DFT results

Formula; Space group; Theory; Formation energy per atom [eV per atom]
BiTiSiO5; P-1; r2SCAN+U+rVV10; -2.62
Zn2Ca3O5; Cmc2_1; r2SCAN meta-GGA; -2.56
ScBeCH; P6_3mc; r2SCAN meta-GGA; -0.54
VMg2Se4F; C2/m; r2SCAN+rVV10; -1.49
CoY2Se2F4; P-3m1; r2SCAN+rVV10; -3.09
InCu3; Pm-3m; r2SCAN meta-GGA; 0.02
ordered Sr0.5Ca0.5Cl2F8; P422; r2SCAN+rVV10; -1.66
Cr; Im-3m; r2SCAN meta-GGA; 0.00